Computed values

compound	space group	system	theory	remark	substitution energy [eV]
RhPd3Te6	R3, no. 146	In_{Pd} (site 2 of 3), 1/12 substitution	vdW-DF2	doubtful: it includes the strain energy of another functional's geometry	-0.2